Computed values

Calculations on the fourth transition state in the aqueous cleavage of the Si-O bond of Si(CH(CH3)2)(OH)2-OSiH3 (a cluster model of a low-k film or a silane's monolayer) by HF with H3O⁺ (3 further explicit waters, etchant at 1 mol/L, its parts already together, associative path; at this point: Si-O breaks) with B3LYP-D4/C-PCM yield a length of the Si–O bond to the leaving group of 2.289 Å and an abs(ν_imag) of 114 cm⁻¹.
With ωB97X-D3(BJ), we obtain for the [H2O···cyclo-(CH2SiH2CH2SiH2)]‡ transition state on the gas-phase pathway to CH3SiH2CH2SiH2OH (singlet path; second reactant: a molecular model of a carbosilane ring of two Si; surface modeled: a low-k organosilicate) an interatomic distance R(Si-O) of the incipient bond of 1.90 Å and a Mayer bond order of the developing silicon–oxygen bond of 0.60.
With B3LYP-D4/C-PCM, we obtain for the first intermediate in the aqueous cleavage of the Si-O bond of Si(OSiH3)F2-OSiH3 (a cluster model of SiO2) by water (helped by HF) (3 further explicit waters, etchant at 1 mol/L, associative path; at this point: adduct) a length of the Si–O bond to the leaving group of 1.639 Å.
Calculations on gaseous Si(OMe)3⁺ (singlet, cation of: trimethoxosilicon) with ωB97X-D3(BJ) yield a silicon–oxygen distance (centre to ligand) of 1.561 Å and an O–Si–O angle of 120 deg.
With B3LYP-D4/C-PCM, we obtain for the second intermediate in the aqueous cleavage of the Si-O bond of SiF3-OSiH3 (a cluster model of SiO2) by water (helped by NH3) (3 further explicit waters, etchant at 1 mol/L, associative path; at this point: adduct) a length of the Si–O bond to the leaving group of 1.678 Å.
With B3LYP-D4/C-PCM, we obtain for the second transition state in the aqueous cleavage of the Si-O bond of Si(OCH3)2(CH2OC(O)(C(CH3)(=CH2)))-OCH3 by acid hydrolysis with H3O⁺ (3 further explicit waters, etchant at 1 mol/L, associative path; at this point: Si-O breaks and H transfer) a length of the Si–O bond to the leaving group of 2.287 Å and an abs(ν_imag) of 77 cm⁻¹.
With B3LYP-D4/C-PCM, we obtain for the second transition state in the aqueous cleavage of the Si-O bond of Si(OH)3-OB(OH)2 (a cluster model of borosilicate glass) by OH⁻ (3 further explicit waters, etchant at 1 mol/L, associative path; at this point: Si-O breaks) a length of the Si–O bond to the leaving group of 2.264 Å and an abs(ν_imag) of 173 cm⁻¹.
With B3LYP-D4/C-PCM, we obtain for TS2 of the aqueous SiF3-OSi(OH)3 + H2O reaction assisted by HF (Si–O cleavage, cluster model of SiO2) (3 further explicit waters, etchant at 1 mol/L, associative path; at this point: 2 H transfers) a length of the Si–O bond to the leaving group of 1.657 Å and an abs(ν_imag) of 459 cm⁻¹.
With B3LYP-D4/C-PCM, we obtain for the intermediate in the aqueous cleavage of the Si-O bond of Si(OH)3-OSi(OH)3 (a cluster model of SiO2) by acid hydrolysis with H3O⁺ (1 further explicit water, etchant at 1 mol/L, associative path; at this point: adduct) a length of the Si–O bond to the leaving group of 1.819 Å.
With B3LYP-D4/C-PCM, we obtain for the fifth transition state in the aqueous cleavage of the Si-O bond of Si(OSiH3)3-OH (a cluster model of SiO2) by HF with HCl (3 further explicit waters, etchant at 1 mol/L, its parts already together, associative path; at this point: Si-O breaks) a length of the Si–O bond to the leaving group of 2.221 Å and an abs(ν_imag) of 75 cm⁻¹.
With B3LYP-D4/C-PCM, we obtain for the intermediate in the aqueous cleavage of the Si-O bond of Si(OH)3-OSi(OH)3 (a cluster model of SiO2) by water (helped by NH3) (3 further explicit waters, etchant at 1 mol/L, associative path; at this point: adduct) a length of the Si–O bond to the leaving group of 1.679 Å.
With B3LYP-D4/C-PCM, we obtain for the first transition state in the aqueous cleavage of the Si-O bond of Si(OSiH3)(OH)2-OSiH3 (a cluster model of SiO2) by acid hydrolysis with H3O⁺ (3 further explicit waters, etchant at 1 mol/L, associative path; at this point: Si-O forms) a length of the Si–O bond to the leaving group of 1.665 Å, an abs(ν_imag) of 114 cm⁻¹, a silicon–oxygen separation along the forming bond of 2.265 Å and a bond angle between the attacking and departing groups of 178 deg.